Task: estimate the r²SCAN+rVV10 result for the reaction In (adatom) + Sb (top layer) → In (top layer) + Sb (adatom) (incorporation of an adatom) on clean Si(001)-2×1, with its top layer of Sb (2.36 nm² cell) (remark: includes a rearrangement of the surface).
Answer: Hirshfeld charge of the In atom (as an adatom) 0.19 e